Within LAK on r2SCAN geometries, an In atom (bonded to 5 O; 2.72 Å from the defect) at interstitial H (charge +1; as a hydroxyl; nearest metals Ga at 2.5 Å, In at 2.7 Å, Zn at 3.0 Å, In at 3.2 Å and Ga at 3.6 Å) in amorphous InGaZnO<sub>4</sub> generated with a cooling rate of 270 K/ps (remark: such values missed their lab check, which had only other elements; a learned potential made the glass) is found to have a quadrupole coupling C_Q of ¹¹⁵In of -218 MHz.